Within transition-state theory on rev-vdW-DF2//r2SCAN+rVV10, the reaction O-H* + Ti(NMe2)4 → O-Ti(NMe2)3* + HNMe2 (Ti(NMe2)4 = tetrakis(dimethylamido)titanium) at a full inhibitor layer of butanethiol (bound by BuSH + OH* → C4H9S* + H2O; 2.7 per nm²), less one molecule per cell, on non-crystalline TiO₂ with 4.1 surface OH groups per square nanometer (supercell area 1.46 nm², p_gas = 10 Pa) (remark: not checked against measurements; one patch of a glass that a learned potential made; with estimated vibrations) is found to have a log10 of the net turnover frequency in s⁻¹ at 150 °C, neglecting competing reactions of 4.2, a log10 of the net turnover frequency in s⁻¹ at 250 °C, neglecting competing reactions of 4.1 and a log10 of the net turnover frequency in s⁻¹ at 350 °C, neglecting competing reactions of 3.4.
Sn on Ga's site in alpha-Ga2O3 [R-3c] (charge +1, no free-carrier scattering, 1e20 defects/cm³, averaged over directions) was studied in HSE06 (partly with r2SCAN force constants) + T-matrix and Boltzmann transport (remark: the same calculation in r2SCAN missed its lab check on dopants that give free carriers; the defect's scattering is probably a little low), where its lattice thermal conductivity at 300 K with a boundary scattering length of 20 nm equals 5.53 W/m·K, its lattice thermal conductivity at 300 K with a boundary scattering length of 100 nm equals 8.36 W/m·K and its lattice thermal conductivity at 300 K with a boundary scattering length of 1000 nm equals 12.1 W/m·K.
Within r2SCAN+rVV10, SiH3(NMe2) adsorbed on bare Si0.5Ge0.5(100), with buckled dimers (p(2×2)) (molecularly adsorbed at 0.82 per nm²) (remark: one random arrangement of the alloy; at best metastable, as a reacted form is lower in r2SCAN+rVV10) is found to have a surface deformation energy of 0.38 eV, a molecular deformation energy on adsorption of 0.42 eV, an E_int between the deformed adsorbate and surface of -2.51 eV and a ΔEc,nl on adsorption (nonlocal dispersion term) of -0.40 eV.
Within PBE0-D3(BJ) on r2SCAN+rVV10 geometries, the reaction Si-O + NH3 → Si-NH2 + H-O of one molecule with one Si-O bond in vitreous Si₂N₂O (attack on Si bonded to 3 O and 1 N, cleaving one 1.63 Å bond to O that bridges 2 Si at 120°, site chosen for low TS energy) (remark: not checked against measurements; a learned potential made the glass) is found to have a pre-reaction complex (PRC) formation energy from the free gas molecule and the empty glass host of -1.04 eV.
Within r2SCAN+rVV10, a loss peak (mostly the bend of OH bonded to Si) in the infrared difference spectrum (after less before, reacting groups only, field normal to the surface, 20 cm-1 line width) of the step O-Hf(C5H5)(NMe2)2* → O-HfH(C5H5)(NMe2)* + MeN=CH2 (earlier: HfCp(NMe2)3 binds at O-H and loses NMe2 as HNMe2) on α-cristobalite SiO2(101) with 4.9 single silanols per nm² (1.6 nm² cell) (remark: such values missed their lab check in r2SCAN+rVV10; the product may have lower forms) is found to have a harmonic vibrational wavenumber ν̃ of 1187 cm^-1.
Within HSE06 ΔSCF on r2SCAN+rVV10 geometries, a C atom (bonded to 2 H and 2 C) of intact adsorbed Si(nPr)Cl3 on non-crystalline Al₂O₃ carrying 7.2 OH per nm² of surface (surface coverage 0.90 nm⁻²) (remark: not checked against measurements; one small patch, and a learned potential made the glass; the surface is metastable, as it has a lower form; at best metastable, as a reacted form is lower; a bond of the surface opens) is found to have a core-level C 1s binding-energy shift (relative to C bonded to 2 H and 2 C in gaseous Si(nPr)Cl3) of -1.00 eV.
Within r2SCAN+rVV10//rev-vdW-DF2, the reaction Al(C2H5)2(CH3)* → Al(C2H5)2* + CH3* on Al-terminated Al3Ta(110) (remark: this method puts whole depositions too far uphill) is found to have a reaction energy at infinite separation of the adsorbed species of 0.36 eV.
Within r2SCAN on r2SCAN+rVV10 geometries, a free-standing wurtzite (P6_3mc) AlN(0001) slab with 2 cation layers (bare, faces named by its polarization as cut) (remark: not checked against measurements; the film left that phase as it relaxed, and what it became depends on the search) is found to have a surface excess energy per unit area relative to the parent crystal, averaged over both sides of 1.426 J/m^2, a formation energy E_f with respect to bulk wurtzite (P63mc) of 741.4 meV per cation and a vacuum level step across the film (positive-polarization side minus negative-polarization side) of 0.00 eV.
Within r2SCAN+rVV10//rev-vdW-DF2, atomic Si adsorbed on Si-terminated hexagonal MoSi2(10-11) (remark: the same calculation in rev-vdW-DF2 missed its lab check) is found to have a formation energy relative to SiH₄(g) and H₂(g) of -0.62 eV.
Within PBE0-D3(BJ)//ωB97X-D3(BJ), gaseous TaI (name: tantalum monoiodide) (remark: not checked against measurements; includes a large, rough spin-orbit shift; an electronic state is unsure; probably a little low, as the bonds to iodine come out too short) is found to have a VDE (anion) of 1.62 eV.
Within PBEsol ΔSCF on r2SCAN+rVV10 geometries, an S atom (bonded to H and C, and to Ir of the surface) of intact adsorbed EtSH on adsorbate-free Ir(111) (surface coverage 0.98 nm⁻²) (remark: not checked against measurements) is found to have a core-level S 2p3/2 binding-energy shift (relative to S bonded to H and C in gaseous EtSH, after adding the adsorbate-free surface's work function) of -0.05 eV.
Within LAK, silver subfluoride (Ag₂F) (structure optimized with r2SCAN) is found to have an areal ballistic conductance for transport normal to the (0001) plane of 0.145 ×10¹⁵ S/m², an areal ballistic conductance for transport normal to the (10-10) plane of 0.385 ×10¹⁵ S/m², an areal ballistic conductance for transport normal to the (11-20) plane of 0.393 ×10¹⁵ S/m² and an areal ballistic conductance for transport normal to the (10-11) plane of 0.359 ×10¹⁵ S/m².
Within RPBE ΔSCF on r2SCAN+rVV10 geometries, a Co atom (bonded to H and 2 C, and to 2 Si and Ti of the surface) of intact adsorbed CoCp2 on clean C54-TiSi₂(001) (surface coverage 0.64 nm⁻²) (remark: not checked against measurements; the thin slab distorts; the surface is metastable, as it has a lower form; partly dissociated, with a bond stretched by over 18%; less sure for a transition metal in a compound) is found to have a core-level Co 2p3/2 binding-energy shift (relative to Co bonded to 7 C in gaseous CoCp(CO)2, after adding the adsorbate-free surface's work function) of -4.55 eV.
Within r²SCAN, an In atom (bonded to 6 O; 3.98 Å from the defect) at an O vacancy (charge +2; the missing O was bonded to 3 In; nearest metals In at 2.5 Å, In at 2.9 Å, In at 3.2 Å, In at 3.6 Å and In at 3.8 Å) in amorphous-phase In₂O₃ (remark: such values missed their lab check, which had only other elements; a learned potential made the glass; includes a lasting rearrangement of the glass) is found to have a ¹¹⁵In quadrupole coupling C_Q (eQV_zz/h) of -315 MHz and an EFG tensor asymmetry of 0.45.
Within r²SCAN, an O atom (bonded to 3 In and 1 Ga; 3.16 Å from the defect) at interstitial H (charge -1; as H on metal; nearest metals Ga at 1.6 Å, In at 2.2 Å, Zn at 2.5 Å, In at 3.4 Å and Ga at 3.5 Å) in amorphous mixed oxide of indium, gallium and zinc in the atomic proportions 1:1:4 (remark: not checked against measurements; a learned potential made the glass; usually not the lowest form at this charge; includes a lasting rearrangement of the glass; without the cell's charged background, about 0.2 eV higher per unit of positive charge; with the core hole its sign may differ) is found to have a ΔEB(O 1s, initial state) with respect to the pristine-film O average of 0.07 eV and an initial-state O 1s core-level shift (CLS) from the same atom's binding energy in the pristine structure of -0.04 eV.
Within r2SCAN+rVV10, Fe at the In position (Fe_In) in zinc-blende InAs is found to have a Bader charge of the Fe atom in charge state 0 of 0.86 e.